According to r2SCAN+rVV10, GaSb(110) on top of Gd2O3(110) has an ideal work of separation (W_sep) of 0.575 J/m^2, a d_min (film–substrate) of 1.87 angstrom and an interface dipole Δ of 1.38 eV.

According to r2SCAN+rVV10, Pm-3m Sc3InN(111) on R3m MoS2(0001) (remark: this method failed a lab check: work of separation) has an ideal work of separation (W_sep) of 1.85 J/m^2.

According to r2SCAN+rVV10, Rh(110) on top of bcc W(110) has an ideal work of separation (W_sep) of 5.58 J/m^2, a d_min (film–substrate) of 2.49 angstrom and a contact potential difference Φ(Rh) − Φ(W) of -0.450 eV.

At the r2SCAN+rVV10 level, PrSF(001) on top of LaSF(001), lattice match 2 shows an ideal work of separation (W_sep) of 0.312 J/m^2, a d_min (film–substrate) of 3.23 angstrom and an interface dipole Δ of 0.109 eV.

At the r2SCAN+rVV10 level, TiSi2(010) [Cmcm] on top of RuIn3(001) (remark: this method failed a lab check: work of separation) shows an ideal work of separation (W_sep) of 2.12 J/m^2.

At the r2SCAN+rVV10 level, ZrTe2(0001) on top of cubic TaN(100) shows an ideal work of separation (W_sep) of 1.02 J/m^2, a d_min (film–substrate) of 2.92 angstrom and a contact potential difference Φ(ZrTe2) − Φ(TaN) of 1.92 eV.

According to r2SCAN+rVV10, I4/mmm La2BiO2(103) on P63/mmc Ru(0001) has an ideal work of separation (W_sep) of 2.12 J/m^2, a d_min (film–substrate) of 2.15 angstrom and a contact potential difference Φ(La2BiO2) − Φ(Ru) of -1.67 eV.

According to r2SCAN+rVV10, Bi(0001) on top of Cu3Au(111) has an ideal work of separation (W_sep) of 1.16 J/m^2, a d_min (film–substrate) of 2.84 angstrom and a contact potential difference Φ(Bi) − Φ(Cu3Au) of -0.805 eV.

According to r2SCAN+rVV10, CdSnP2(110) on top of BiInO3(100) has an ideal work of separation (W_sep) of 1.16 J/m^2, a d_min (film–substrate) of 2.01 angstrom and an interface dipole Δ of 0.0547 eV.

At the r2SCAN+rVV10 level, CsGeI3(11-20) on top of tetragonal BaTiO3(100) shows an ideal work of separation (W_sep) of 0.215 J/m^2, a d_min (film–substrate) of 2.93 angstrom and an interface dipole Δ of -0.499 eV.

According to r2SCAN+rVV10, La(001) on YOF(0001) (rhombohedral oxyfluoride structure) (remark: this method failed a lab check: a work of adhesion's change between two substrates) has a separation work of 0.640 J/m^2, a work of adhesion (capped at twice the metal surface energy) of 0.639 J/m^2 and a wetting angle θ of 104 degrees.

At the r2SCAN+rVV10 level, I-42d CuBSe2(110) on R-3m RbTmS2(10-14) shows an ideal work of separation (W_sep) of 0.398 J/m^2, a d_min (film–substrate) of 1.84 angstrom and an interface dipole Δ of 1.53 eV.

According to r2SCAN+rVV10, PtSi(100) on top of hexagonal NbN(10-10) has an ideal work of separation (W_sep) of 1.99 J/m^2, a d_min (film–substrate) of 1.75 angstrom and a contact potential difference Φ(PtSi) − Φ(NbN) of -0.530 eV.

At the r2SCAN+rVV10 level, tetragonal PbTiO3(100) on top of CdZnTe2(001) [zincblende (100)] shows an ideal work of separation (W_sep) of 0.627 J/m^2, a d_min (film–substrate) of 1.99 angstrom and an interface dipole Δ of -0.919 eV.

According to r2SCAN+rVV10, Ca3WO6(10-1) on top of CaH2(011) has an ideal work of separation (W_sep) of 1.89 J/m^2, a d_min (film–substrate) of 2.20 angstrom and an interface dipole Δ of -0.465 eV.

According to r2SCAN+rVV10, Au(111) on top of Ti3AlC(111) has an ideal work of separation (W_sep) of 4.22 J/m^2, a d_min (film–substrate) of 2.69 angstrom and a contact potential difference Φ(Au) − Φ(Ti3AlC) of 0.683 eV.

At the r2SCAN+rVV10 level, P42/mnm RuO2(110) on Pnma NiSi(011), fit 2 shows an ideal work of separation (W_sep) of 2.63 J/m^2, a d_min (film–substrate) of 1.67 angstrom and a contact potential difference Φ(RuO2) − Φ(NiSi) of 0.758 eV.

At the r2SCAN+rVV10 level, Pnma BaBr2(101) on Fd-3m Si(110), fit 2 shows an ideal work of separation (W_sep) of 0.535 J/m^2, a d_min (film–substrate) of 2.39 angstrom and an interface dipole Δ of -0.484 eV.

According to r2SCAN+rVV10, Ag2O(110) on top of Ge(110) has an ideal work of separation (W_sep) of 2.16 J/m^2, a d_min (film–substrate) of 1.79 angstrom and an interface dipole Δ of -0.115 eV.

At the r2SCAN+rVV10 level, Hf3AlN(001) on top of Ta(110) shows an ideal work of separation (W_sep) of 3.85 J/m^2, a d_min (film–substrate) of 2.64 angstrom and a contact potential difference Φ(Hf3AlN) − Φ(Ta) of -1.01 eV.

At the r2SCAN+rVV10 level, YAg(110) on top of ZnRh2O4(110) (remark: this method failed a lab check: work of separation) shows an ideal work of separation (W_sep) of 5.26 J/m^2.

According to r2SCAN+rVV10, NiSb2(110) on top of CaZrO3(001) (remark: this method failed a lab check: work of separation) has an ideal work of separation (W_sep) of 0.795 J/m^2.

At the r2SCAN+rVV10 level, SiS2(010) on top of SrO2(001) shows an ideal work of separation (W_sep) of 0.243 J/m^2, a d_min (film–substrate) of 2.90 angstrom and an interface dipole Δ of -0.0822 eV.

According to r2SCAN+rVV10, WB2(10-12) on top of VN(100) has an ideal work of separation (W_sep) of 2.59 J/m^2, a d_min (film–substrate) of 1.98 angstrom and a contact potential difference Φ(WB2) − Φ(VN) of 0.993 eV.

According to r2SCAN+rVV10, CaPtO3(110) on top of Gd2O3(110) has an ideal work of separation (W_sep) of 2.72 J/m^2, a d_min (film–substrate) of 2.02 angstrom and an interface dipole Δ of 1.38 eV.

According to r2SCAN+rVV10, Zr2Si(101) on top of BaPd(010) has an ideal work of separation (W_sep) of 1.49 J/m^2, a d_min (film–substrate) of 2.43 angstrom and a contact potential difference Φ(Zr2Si) − Φ(BaPd) of 1.17 eV.

According to r2SCAN+rVV10, LiBr(100) on top of ZrMo2O8(001) has an ideal work of separation (W_sep) of 0.450 J/m^2, a d_min (film–substrate) of 1.95 angstrom and an interface dipole Δ of -0.307 eV.

At the r2SCAN+rVV10 level, Fm-3m Rb2Se(111) on I-42d CuInS2(103), fit 2 shows an ideal work of separation (W_sep) of 0.594 J/m^2, a d_min (film–substrate) of 2.56 angstrom and an interface dipole Δ of -2.68 eV.

At the r2SCAN+rVV10 level, Ag(110) on top of SnSe(100) [Pnma] (remark: this method failed a lab check: work of separation) shows an ideal work of separation (W_sep) of 0.915 J/m^2.

At the r2SCAN+rVV10 level, Bi(0001) on top of bcc W(110), lattice match 3 shows an ideal work of separation (W_sep) of 1.47 J/m^2, a d_min (film–substrate) of 2.78 angstrom and a contact potential difference Φ(Bi) − Φ(W) of -0.864 eV.

At the r2SCAN+rVV10 level, Pm(0001) on top of BaF2(111) (remark: this method failed a lab check: work of separation) shows an ideal work of separation (W_sep) of 0.624 J/m^2.

At the r2SCAN+rVV10 level, Li(110) on top of YZn(110) shows an ideal work of separation (W_sep) of 1.50 J/m^2, a d_min (film–substrate) of 2.78 angstrom and a contact potential difference Φ(Li) − Φ(YZn) of -0.512 eV.